First-principles data

freestanding (011)-oriented ZrO2 thin film 4 cation layers thick, cut from the ferroelectric orthorhombic Pca2_1 phase, polar c axis, 38 Å² surface cell with 3 H2O adsorbed per face and 1 H⁺ moved from the P+ face to the P− face
functional: HSE06 on r2SCAN+rVV10 geometries
remark: not checked against measurements; some molecules are loosely bound and turn easily; sensitive to the arrangement of H; the k-mesh can miss a band edge
electron affinity (polarization's positive face): 1.16 eV

freestanding (011)-oriented Hf0.5Zr0.5O2 thin film 4 cation layers thick, cut from the ferroelectric orthorhombic Pca2_1 phase, [001] polar axis, Hf and Zr on alternating atomic planes, adsorption of 3 H2O per face plus transfer of 1 H⁺ from the positive to the negative face in each 37 Å² cell
functional: one-shot HSE06 on r2SCAN+rVV10 orbitals and geometries
remark: not checked against measurements; some molecules are loosely bound and turn easily; sensitive to the arrangement of H; the k-mesh can miss a band edge
electron affinity (polarization's negative face): 1.50 eV

freestanding (101)-oriented tetragonal HfO2 (P42/nmc) thin film with a thickness of 5 cation layers, indexed with a = 3.6 Å, b = 3.6 Å, c = 5.2 Å, coverage of 5 H2O per 45 Å² on each surface
functional: one-shot HSE06 on r2SCAN+rVV10 orbitals and geometries
remark: not checked against measurements; it may have no barrier to the lower form; some molecules are loosely bound and turn easily; sensitive to the arrangement of H; only metastable; the k-mesh can miss a band edge
electron affinity (from the bulk band edge, mean of both faces): -0.01 eV